Computed values

amorphous Al₂O₃ film on a monolayer of MoS₂, O atom (bonded to 2 Al at 1.73 to 1.76 Å with an angle of 116°; 3.5 Å from the defect's centre; 1.7 Å into the amorphous Al2O3 from the interface) at an O dangling bond (backed by two Al) (charge +1; 0.1 Å into the amorphous Al2O3 from the interface) in a stack by PBEsol ΔSCF on HSE06+D3(BJ) geometries (remark: atoms' shifts narrowly missed their lab check; one small model of the interface; includes a wider rearrangement of the stack; atoms move off their sites; the defect has rebonded away from its first site) → core-level shift (CLS) of O 1s from its mean binding energy inside the pristine (defect-free) amorphous Al₂O₃ -1.07 eV, initial-state term of the O 1s XPS chemical shift, measured from the mean peak position within the amorphous Al₂O₃ layer of the model without the defect -0.61 eV, O 1s final-state shift, referenced to the mean peak position in the interior of the pristine amorphous Al₂O₃ -0.46 eV
HfSiO₄ (I4₁/amd, No. 141), iron on the hafnium site (FeHf), charge 0, spin 3, about C1 symmetry, nucleus: Hf with 8 O at 2.07 to 2.29 Å, 3.83 Å from the atom with the most spin by HSE06 (remark: hardly checked against measurements for such a metal; the ground state is unsure; the isotropic part lacks core polarization) → Hf-177 isotropic HFCC -2.90 MHz, dipolar ¹⁷⁷Hf hyperfine coupling constant T (A∥ = a_iso + 2T) -0.14 MHz